crystal  symmetry  system  theory  result
TaRu2  I4/mmm  -  r²SCAN  density 13.79 g cm⁻³; signed distance to the hull of all other phases (positive above) 248 meV/atom; cohesive energy per atom 6.96 eV/atom; density of states at the Fermi level 0.89 per eV per atom
Sc2(CN2)3  Pm  -  r²SCAN  atomic volume 15 Å^3/atom
BaAl2ZrO6  P-1  -  HSE  calculated band-gap energy 6.6 eV
LuBaHO2  P3221  -  r²SCAN  compression modulus 94 GPa
KIn4  I4/mmm  (110) surface  r²SCAN  surface formation energy 0.5 J/m²
SnAg2Na4Cl8  I4/mmm  -  r2SCAN+rVV10  atomic volume 23 Å^3/atom
Tc5Al4Ge6  I4  -  r²SCAN  rigidity modulus 131 GPa; Young's modulus of elasticity 318 GPa
WK2O4  C2/m  -  HSE  calculated band-gap energy 6.2 eV
Sb7Te  R3m  -  r2SCAN+rVV10  atomic volume 32 Å^3/atom
Ca2YAu2O4Cl  P-3m1  -  r²SCAN  rigidity modulus 24 GPa; Young's modulus of elasticity 65 GPa
BeMgB6  Imma  -  r2SCAN+rVV10  atomic volume 9 Å^3/atom
GeSi9  I-4  -  the study of doping limits (r2SCAN, against HSE06's band edges)  p-type Fermi level limit above Ev -1.42 eV; upper limit of the Fermi level under n-type doping, measured down from the CBM -1.24 eV